compound	space group	system	functional	remark	result
In5PAs2Sb2	Cm	-2.4% biaxial strain in the (010) plane	GGA-PBEsol	-	maximum first-shell bond length around arsenic 2.649 Å; lattice strain Δd/d_0 of the (010) planes 1.890 %
As₄S₄TeSe	Imm2	-3% axial strain in the [100] direction	r2SCAN+D3(BJ)	-	maximum first-shell bond length around arsenic 2.479 Å; strain averaged over the two transverse directions 0.055 %
As3N5	Imm2	+1.2% biaxial strain in the (100) plane	r2SCAN meta-GGA	-	maximum first-shell bond length around arsenic 1.886 Å; lattice strain Δd/d_0 of the (100) planes -0.083 %
InB₅As₆	Amm2	at p = 1.5 GPa	rev-vdW-DF2	-	maximum first-shell bond length around arsenic 2.088 Å; volumetric change -4.999 %
Pd₂As	Cmc2₁	-	r2SCAN meta-GGA	-	maximum first-shell bond length around arsenic 2.928 Å
olivine LiMnAsO₄	-	+0.5% axial strain in the [001] direction	GGA-PBE	not the ground state	maximum first-shell bond length around arsenic 1.733 Å; strain averaged over the two transverse directions -0.119 %
In₂Ga₂PAs₂Sb	Pmm2	+0.8% axial strain in the [001] direction	GGA-PBEsol	-	maximum first-shell bond length around arsenic 2.626 Å; strain averaged over the two transverse directions -0.273 %
GaAl2As3	Imm2	+1% biaxial strain in the (001) plane	GGA-PBEsol	-	maximum first-shell bond length around arsenic 2.476 Å; lattice strain Δd/d_0 of the (001) planes -1.001 %